Computed values

## Ca2TiVO6 in P2_1/c
r²SCAN+U shifted to the HSE06 gap results
zero-frequency electronic refractive index: 2.32
optical dielectric constant: 5.39
refractive index n (λ = 589 nm): 2.54
Δn(λ → ∞): 0.061
birefringence (λ = 589 nm): 0.143
E_onset (direct absorption, α = 1/μm): 2.36 eV

## TlCd2NpO6 in R3
r2SCAN results
in-plane (ab) hole effective mass: 4.2 m₀
hole eff. mass (c direction): 5.4 m₀

## MgNiGa4O8 in R3m
r²SCAN+U results
shear modulus G: 86.5 GPa
elastic modulus (E): 226 GPa
negative ratio of transverse to axial strain: 0.31
crystal density: 5.68 g cm⁻³
bulk modulus of elasticity: 194 GPa
A^U: 0.69

## CaLaAgSn in F-43m
r2SCAN results
average Bader volume of Ca: 15.2 Å³
average Bader volume of La: 25.1 Å³
average Bader volume of Ag: 31.5 Å³
average Bader volume of Sn: 41.0 Å³

## Y3Pt2AuIn3 in P-62m
r2SCAN results
shear modulus G: 44.9 GPa
elastic modulus (E): 118 GPa
negative ratio of transverse to axial strain: 0.31
crystal density: 10.1 g cm⁻³
bulk modulus of elasticity: 104 GPa
A^U: 0.90

## CoPa2ZrS5 in Cmc2_1
r2SCAN results
absolute value of the spin moment μ_S at the Pa site (SOC included): 0.54 μB

## La2Zn in Pnma
r2SCAN results
absorptive part of the interband relative permittivity at 3 eV: 8.3
absorptive part of the interband relative permittivity at 5 eV: 5.2

## monoclinic Gd2WO6
r2SCAN results
splitting between the top valence band and the next same-spin band: 0.13 eV

## Mn2Al4Si5O18 in Cccm
r²SCAN+U results
occupation n_3d per Mn atom: 5.2
occupied Mn 3d band centre relative to the VBM: -1.94 eV
occupation n_3p per Al atom: 0.7
occupied Al 3p band centre relative to the VBM: -4.71 eV
occupation n_3p per Si atom: 0.9
occupied Si 3p band centre relative to the VBM: -5.30 eV

## Sc2Ni3Al in P63/mmc
r2SCAN results
reflectance at 450 nm: 56 %
reflectance at 550 nm: 61 %
reflectance at 633 nm: 62 %
reflectance at 650 nm: 61 %

## Sc8MnZn2 in C2/m
r2SCAN results
largest sphere-integrated spin magnetic moment: 3.57 μB

## Cs5TaS4Br2 in Amm2
r²SCAN+rVV10 results
principal component of the electric field gradient at the tantalum site: 3.21 ×10²¹ V/m²
Ta-site field-gradient asymmetry parameter: 0.47
magnitude of the Ta quadrupole coupling constant: 246 MHz
highest NQR transition frequency for Ta: 51.5 MHz
principal component of the electric field gradient at the bromine site: -3.88 ×10²¹ V/m²
Br-site field-gradient asymmetry parameter: 0.32